DFT-HSE06 gives the (100) surface of Mg(OH)F (space group Pnma) (ending in O over H, from the bulk band edges) an E_vac − E_VBM of 7.46 eV.
r²SCAN+rVV10 with HSE06 band edges gives a Si atom occupying an Al lattice site in potassium aluminum arsenide (K3Al2As3) (space group P21/m) (optimal growth conditions for forming the defect) a formation energy at the VBM for charge state +1 of -0.21 eV, a formation energy at the VBM for charge state 0 of 1.31 eV and a formation energy at the VBM for charge state -1 of 2.98 eV.
r²SCAN+U predicts that a neutral O vacancy in Ca2V3O8 (space group C2/m) (site 4i at 0.4 0 0.55, O-rich) has a formation energy of 4.37 eV.
DFT-r2SCAN predicts that the interchange of one Ag atom and one Sn atom in Ag6AuSn2 intermetallic (space group C2/c) (charge: 0) has a ΔE for site exchange of a nearby atom pair of -0.05 eV.